| Formula | Space group | Functional | Remark | Result |
|---|---|---|---|---|
| TaGe2 (10-10) deposited on ScF3 (110) | - | r2SCAN+rVV10 with HSE06 band edges | this method failed a lab check: a barrier's change between two metals on one substrate | barrier height Φ_Bn 2.15 eV; barrier height Φ_Bp 6.65 eV |
| amorphous Al0.9B0.1O0.6N0.6 on GaN | - | dielectric-dependent PBE0 | a learned potential made the glass | calculated energy gap of the insulator 4.98 eV |
| InP (100) with a KNiF3 (100) overlayer | - | r2SCAN+rVV10 | - | work of separation 1.22 J m-2; minimum interfacial distance 2.14 Å; interface dipole potential 0.827 eV |
| Ca3VN3 (100) with a KBr (100) overlayer | - | r2SCAN+rVV10 | - | work of separation 0.469 J m-2; minimum interfacial distance 2.79 Å; interface dipole potential 0.0196 eV |
| Pm-3m LuMg(110) on I-43d Sc4C3(110) | - | r2SCAN+rVV10 with HSE06 band edges | this method failed a lab check: a barrier's change between two metals on one substrate | barrier height Φ_Bn 0.875 eV; barrier height Φ_Bp 0.0944 eV |
| Fe (110)/monolayer Sb2Te3 | - | r2SCAN+rVV10 with HSE06 band edges | the sheet didn't stay whole; this method failed a lab check: a barrier's change between two contacts, against spectra | barrier height Φ_Bn -0.340 eV; barrier height Φ_Bp 1.07 eV |
| Ge/Si0.34375Ge0.65625 heterostructure (substrate: Si(001)) | - | HSE06 with spin–orbit coupling | - | conduction-band offset (Si0.34375Ge0.65625 minus Ge) -0.156 eV; valence-band offset (Ge minus Si0.34375Ge0.65625) 0.369 eV; calculated E_g(Ge) 0.455 eV; calculated E_g(Si0.34375Ge0.65625) 0.668 eV |
| AlCo6Si | P4/mmm | DFT-r2SCAN | - | enthalpy of formation -0.2 eV/atom |
| RuAl(110) on KCl(001) (rock salt structure) | - | r2SCAN+rVV10 with HSE06 band edges | - | barrier height Φ_Bn 2.28 eV |
| CuBiOTe | P4/nmm | DFT-PBEsol | - | density ρ 9.09 g cm⁻³; energy above the lowest-energy combination of other phases 27 meV per atom; DOS at E_F 0.07 per eV per atom |
| cubic TaN (100) with a Pd3Sn (100) overlayer | - | r2SCAN+rVV10 | - | work of separation 2.85 J m-2; minimum interfacial distance 2.38 Å; contact potential across the interface 1.90 eV |
| Ho/AlGaSb2 (110) Schottky contact | - | DFT-r2SCAN | - | specific interface energy γ_i -2.10 J m-2 |
| BaSiO3 (001)/BeO (10-10) heterointerface | - | r2SCAN+rVV10 with HSE06 band edges | - | valence-band offset (BaSiO3 minus BeO) -0.0344 eV; conduction-band offset (BaSiO3 minus BeO) -3.17 eV |
| 4H-SiC with an a-TaO1.82N0.45 overlayer | - | r2SCAN with hybrid band edges | a learned potential made the glass; this method failed a lab check: barrier for electrons | conduction band discontinuity (TaO1.82N0.45 relative to 4H-SiC) -0.0500 eV |
| Ni(001) on SnO2(110) (rutile structure) | - | r2SCAN+rVV10 with HSE06 band edges | - | barrier height Φ_Bn -0.0196 eV |
| Fm-3m NbN(100) on Pnma Mg2SiO4(100) | - | r2SCAN+rVV10 | - | minimum interfacial distance 2.03 Å; interface dipole potential 1.51 eV |
| CuGaS2 (101) with a PtSe2 (0001) overlayer | - | r2SCAN+rVV10 | this method failed a lab check: work of separation | work of separation 0.343 J m-2 |
| Si (100) with a KTbS2 (10-11) overlayer | - | r2SCAN+rVV10 | - | work of separation 1.06 J m-2; minimum interfacial distance 2.21 Å; interface dipole potential -2.05 eV |
| Si (111) with a CaI2 (0001) overlayer | - | r2SCAN+rVV10 | - | minimum interfacial distance 3.76 Å |
| B13C2 (0001) deposited on orthorhombic BaTiO3 (100) | - | r2SCAN+rVV10 with HSE06 band edges | this method failed a lab check: a barrier's change between two metals on one substrate | barrier height Φ_Bn 0.115 eV; barrier height Φ_Bp 3.40 eV |
| MgWO4 (110)/Rb2TeCl6 (110) heterointerface | - | r2SCAN+rVV10 with HSE06 band edges | - | valence-band offset (MgWO4 minus Rb2TeCl6) -1.53 eV; conduction-band offset (MgWO4 minus Rb2TeCl6) 0.205 eV |
| AlSb (100) with a PbZrO3 (001) overlayer | - | r2SCAN+rVV10 | - | work of separation 1.54 J m-2; minimum interfacial distance 1.77 Å; interface dipole potential -2.20 eV |
| GaAs (110)/SrCN2 (01-12) heterointerface, lattice match 2 | - | r2SCAN+rVV10 with HSE06 band edges | - | valence-band offset (GaAs minus SrCN2) 1.95 eV; conduction-band offset (GaAs minus SrCN2) -1.15 eV |
| Cs2PtCl6 (100)/Ca4Bi2O (001) heterointerface | - | r2SCAN+rVV10 with HSE06 band edges | - | valence-band offset (Cs2PtCl6 minus Ca4Bi2O) -3.28 eV; conduction-band offset (Cs2PtCl6 minus Ca4Bi2O) -1.05 eV |